Calculated properties

Q: What does DFT-r2SCAN give for LiCo3C (space group Pm-3m)?
A: The largest local moment is 1.55 μ_B, the saturation magnetic polarisation Js is 1.00 T, the absolute spin polarisation at the Fermi level is 32 % and the ferromagnetic stabilization energy relative to the lowest competing magnetic order is 7.3 meV per magnetic atom.